Simulation summary

At the DFT-PBEsol level, Zr2RuZn in P4/mmm shows a density of electronic states g(E) within roughly 0.4 eV on either side of the Fermi level of 0.587 states/eV per atom.
At the HISS level, TaNb2C3 in C2/m shows a density of electronic states g(E) within roughly 0.4 eV on either side of the Fermi level of 0.257 states/eV per atom.
According to GAM, a neutral C vacancy (site 2 of 2) in Nb5C4N in R-3m (40-atom cell) has a density of electronic states g(E) within roughly 0.4 eV on either side of the Fermi level of 0.406 states/eV per atom.
At the DFT (LDA) level, an Au-for-Pt substitution (AuPt) in L12 PtNi3 in Pm-3m (substitution level 1/8) shows a density of electronic states g(E) within roughly 0.4 eV on either side of the Fermi level of 1.640 states/eV per atom, a spin polarisation near the Fermi level of -43.30 %, a total spin magnetic moment of the cell of 16.75 μ_B and a max. atomic spin moment m_s of 0.605 μ_B.